First-principles data

the reaction Al(N(CH3)2)* → Al* + N(CH3)2* on Al/Ni-terminated NiAl(110) by optB88-vdW//rev-vdW-DF2 (remark: the same calculation in rev-vdW-DF2 missed its lab check; the saddle has no imaginary mode on a rigid slab) -> forward barrier Ea,fwd, referenced to the adsorbed reactant 1.19 eV